Computed values

When the Ca-Pt-Au-Ga compound Ca2Pt3AuGa4 in P-4m2 is calculated with r²SCAN, the resistivity times mean free path along worst axis is 25.0 ×10⁻¹⁶ Ω m².
We ran r2SCAN+rVV10 on Bi3La6Te2Se in C2/m and found that its shear modulus is 31.6 GPa, its Young's modulus is 80.4 GPa, its Poisson ratio is 0.27, its density is 7.28 g/cm³, its hydrostatic bulk modulus is 58.5 GPa and its universal anisotropy index is 2.3.
When the Nb-Mn-Pd compound NbMnPd2 in P4/mmm is calculated with r²SCAN, the interband ε2 (3 eV) is 17 and the interband ε2 (5 eV) is 8.2.
We ran r²SCAN on Ni4SrGeP2 in P4/mmm and found that its reflectance (450 nm) is 44 %, its reflectance (550 nm) is 58 %, its reflectance (633 nm) is 61 % and its reflectance (650 nm) is 61 %.
We ran r2SCAN+rVV10 on TlSbBr4 in C2/c and found that its theoretical least direct gap with spin-orbit coupling is 2.38 eV.
We ran r²SCAN on La2Cu3Al5 in Ibam and found that its volume is 19 Å³ per atom.
When cesium strontium iron fluoride (CsSrFeF6) in Imma is calculated with HSE, the theoretical band gap is 4.9 eV.
We ran r²SCAN on erbium sulfide (Er5S7) in C2/m and found that its shear modulus is 44.4 GPa, its Young's modulus is 114 GPa, its Poisson ratio is 0.28, its density is 6.66 g/cm³, its hydrostatic bulk modulus is 87.0 GPa and its universal anisotropy index is 0.43. Measurements on it find a density of 6.71 g/cm³ (x-ray).